Computed values

Calculations on the reaction MoOCl4 → MoOCl4* (with its Mo=O added across a bond of the surface's Si, which opens) on SiO$_{2}$(101) (α-cristobalite, 4.9 surface Cl/nm²) (1.63 nm² slab cell, gas phase at 10 Pa) with transition-state theory on rev-vdW-DF2//r²SCAN+rVV10 (remark: this method missed its lab check on sticking probabilities; with estimated vibrations) yield a log10[k(250 °C)/s⁻¹] for the adsorbed precursor state reacting of -9.9.
With transition-state theory on rev-vdW-DF2//r²SCAN+rVV10, we obtain for the reaction O-[C8H11O2Si]* + HfCp(NMe2)3 → O-Hf(C5H5)(NMe2)2* + [C8H11O2Si]NMe2* (HfCp(NMe2)3 = (cyclopentadienyl)tris(dimethylamido)hafnium) at a full inhibitor layer of trimethoxy(phenyl)silane (bound by SiPh(OMe)3 + H* → SiC8H11O2* + CH4O; 2.5 per nm²), less one molecule per cell, on a-HfO$_{2}$ (6.7 OH/nm²) (1.19 nm² slab cell, gas phase at 10 Pa) (remark: not checked against measurements; an unconfirmed saddle; one patch of a glass that a learned potential made; other bonds change too; the reference layer relaxed to a lower form; with estimated vibrations) a log10[k(250 °C)/s⁻¹] for the adsorbed precursor state reacting of -10.1.